DFT results

Task: estimate the r2SCAN+U, Reuss's bound at 300 K result for YMoO3 in Pnma.
Answer: bulk modulus at room temperature (Reuss average, r2SCAN+U) 174.9 GPa